Simulation summary

Si–N bond cleavage in the silicon nitride cluster model Si(NHSiH3)2(NH2)-NHSiH3 by HF with H3PO4 in aqueous solution, 3 more waters included explicitly, 1 mol dm⁻³ etchant with its components already associated, proceeds associatively
functional: B3LYP-D4/C-PCM
remark: this method missed its lab check; ωB97M-V's Si-N barriers are far below those from measured etch rates
free energy rise between the two structures that determine the ωB97M-V barrier (25 °C): 34.6 kJ/mol

bare W(110), C atom (bonded to 2 H, N and C) of intact adsorbed BuNH2, coverage 0.88 per nm²
functional: r2SCAN on r2SCAN+rVV10 geometries
Bader atomic charge q(C) in the electronic ground state: 0.33 e
q_Bader(C) with the core hole (hole charge included): -0.78 e
change in adsorbate Bader electron population from the ground state to the core-hole state (overestimates electron transfer): 0.42

ordered Mg0.5Zn0.5O (space group Pmc2_1), Ga_Mg, ordered phase of the alloy
functional: r2SCAN with HSE06 band edges
remark: this method missed its lab check
highest stable charge state: 1 e
lowest stable charge state: 0.00 e

pristine monoclinic HfO2(001), O atom (bonded to O and 2 Hf of the surface) of adsorbed atomic O, adsorbate coverage of 0.95 per nm²
functional: HSE06 ΔSCF on r2SCAN+rVV10 geometries
remark: not checked against measurements; the surface is metastable, as it has a lower form; less sure, as electrons probably drifted into a level that the hole pulls down
ΔBE(O 1s) vs. gas-phase H2O (reference O bonded to 2 H): -1.98 eV

the reaction Hf(MeCp)(CH3)* → Hf(CH3)* + (MeCp)* on Hf/N-terminated HfN(100)
functional: r2SCAN+rVV10//rev-vdW-DF2
remark: this method puts whole depositions too far uphill
reaction energy at infinite separation of the adsorbed species: 1.24 eV

a shorted capacitor of polar (Pca21) Hf0.5Zr0.5O2 (111) between Ru(0001) electrodes, 6 cation planes thick, ordered alloy, hcp Ru strained to fit the film, abrupt single-domain model, polarization counted from cubic fluorite, with Al in place of the metal of the electrode's first plane at its top interface, polarized away from the top interface
functional: RPBE on r2SCAN+rVV10 geometries
remark: not checked against measurements
modification-induced shift of the top electron barrier height relative to the unmodified interface: -0.60 eV

α-alumina (space group R-3c), H_i-Zn_Al, charge -1, spin 1/2, about C3 symmetry, nucleus: H with 1 Zn at 1.77 Å and 1 Al at 1.95 Å, part of the defect and with the most spin
functional: DD-PBE0 on HSE06 geometries
remark: this charge is never the stable one
A_iso(¹H): 1388 MHz
¹H anisotropic hyperfine constant b (A∥ = a + 2b): 6.28 MHz
net unpaired spin inside the atomic Voronoi polyhedron: 0.645 electrons

an adlayer of TiCp on Si/Ti-terminated C54-TiSi2(131) (axes a < b < c), 1.84 nm² cell
functional: optB88-vdW//rev-vdW-DF2
remark: not checked against measurements
adlayer formation energy per adsorbate at 0.5/nm², with bulk Ti, gaseous CH4 and gaseous H2 as reference states: 3.39 eV
adlayer formation energy per adsorbate at 1.1/nm², with bulk Ti, gaseous CH4 and gaseous H2 as reference states: 3.36 eV
adlayer formation energy per adsorbate at 1.6/nm², with bulk Ti, gaseous CH4 and gaseous H2 as reference states: 3.34 eV
adlayer formation energy per adsorbate at 2.2/nm², with bulk Ti, gaseous CH4 and gaseous H2 as reference states: 3.33 eV
adlayer formation energy per adsorbate at 2.7/nm², with bulk Ti, gaseous CH4 and gaseous H2 as reference states: 3.32 eV
adlayer formation energy per adsorbate at 3.3/nm², with bulk Ti, gaseous CH4 and gaseous H2 as reference states: 3.50 eV

quartz (silica) (space group P3_221), S_O-Hf_Si, charge +3, spin 1/2, about C1 symmetry, nucleus: Hf with 6 O at 1.89 to 2.56 Å, part of the defect, 3.84 Å from the atom with the most spin
functional: HSE06
remark: the isotropic part lacks core polarization
isotropic component of the ¹⁷⁷Hf hyperfine tensor: -0.90 MHz
¹⁷⁷Hf anisotropic hyperfine parameter b (A∥ = a + 2b): 0.19 MHz

rhenium (space group P6_3/mmc), freestanding 0.45-nm-thick (0001)-oriented thin film, 2-atomic-layer film with current flowing along [11-20] at 300 K
functional: r2SCAN
remark: not checked against measurements
width-normalized ballistic conductance: 8.45 G₀/nm
ballistic conductance per unit area: 1.47 ×10¹⁵ S/m²
area-normalized ballistic conductance relative to bulk: 1.32
electrical conductivity normalized to the bulk value for the same constant relaxation time: 1.22

an extra Br atom in amorphous TaN, in one cell, at the most stable site, with nearby atoms Ta 2.63, Ta 2.70, Ta 2.70, N 2.72, N 2.76, N 2.95, N 2.99, Ta 3.12 Å away
functional: r2SCAN
remark: a most stable site has a host atom moved to another place, and a lower one may have been missed; a learned potential made the glass
Bader effective charge of Br: -0.56 e
estimated bromine partial volume v_Br: 17.4 Å³
largest displacement magnitude among host atoms (on N): 4.32 Å

H-terminated Si(111) (one H per surface Si) after addition of 3.5 HCl per nm², recoil ejection of SiH3 from the surface, SiH3 with 1 Si-Si bond to the surface given 3.985 eV of translational energy straight out along the normal, its Si starting 0.89 Å under the highest atom, single run in a 1.15 nm² cell at 0 K
functional: r2SCAN molecular dynamics
magnetic moment summed over the atomic spheres of the SiH3 at 10.48 fs: 0.00 Bohr magnetons
magnetic moment summed over the atomic spheres of the SiH3 at 23.16 fs: 0.00 Bohr magnetons
magnetic moment summed over the atomic spheres of the SiH3 at 38.56 fs: 0.00 Bohr magnetons
magnetic moment summed over the atomic spheres of the SiH3 at 60.56 fs: 0.22 Bohr magnetons
magnetic moment summed over the atomic spheres of the SiH3 at 91.36 fs: 0.28 Bohr magnetons

single Pt atom adsorbed at an A-type, square-microfaceted step of Co(0001)
functional: transition-state theory on r2SCAN+rVV10 with RPBE's prefactor
remark: this method missed its lab check on barriers
edge-diffusion jump rate per path along the base of the step at 25 °C: 1400 s⁻¹
edge-diffusion jump rate per path along the base of the step at 100 °C: 98000 s⁻¹
edge-diffusion jump rate per path along the base of the step at 250 °C: 1.3e+07 s⁻¹
edge-diffusion jump rate per path along the base of the step at 400 °C: 1.9e+08 s⁻¹

bare θ-TaN(0001), ending in Ta, surface Ta atom (bonded to H and 3 N, and to C and Si of the adsorbate; 0.1 Å above the adsorbate-free surface's top heavy atom) beside reacted SiMe2(NMe2)2 (split into C4H12NSi (on Ta) and C2H6N (on Ta)), adsorbate coverage of 1.12 per nm²
functional: r2SCAN+rVV10
remark: the surface is metastable, as it has a lower form; other products may be lower
bonded Ta–H distance: 2.14 Å
shortest Ta–N bond length: 2.25 Å
max. Ta-N bond distance: 2.30 Å
Ta(surface)-C(adsorbate) bond distance: 2.62 Å
Ta(surface)-Si(adsorbate) bond distance: 2.72 Å

InGaZnO4 (R3m) with Nb on 4% of the Ga sites (4.9×10²⁰ cm⁻³), crystal with Ga and Zn in separate layers, periodic array of neutral dopants, at the undoped r2SCAN lattice, site symmetry m, no spin-orbit coupling
functional: TASK on r2SCAN geometries
remark: the same calculation in HSE06 missed its lab check
calculated bandgap shift upon doping, measured between the host-like band edges: -0.003 eV

reaction Ru(EtCp)(dmpd)* → Ru(dmpd)* + (EtCp)* on Ru(0001) precovered with 7.5 CO per nm², 1.59 nm² cell, dmpd: 2,4-dimethylpentadienyl
functional: harmonic transition-state theory on RPBE//rev-vdW-DF2
remark: a lower path may have been missed; the saddle is mainly another motion than the bond's breaking; may be too fast, as any rise to the separated fragments isn't counted; the reactant is unbound in this method, so this means little
lg(k_fwd/s⁻¹) at 200 °C: 6.8
lg(k_fwd/s⁻¹) at 300 °C: 7.9
lg(k_fwd/s⁻¹) at 400 °C: 8.6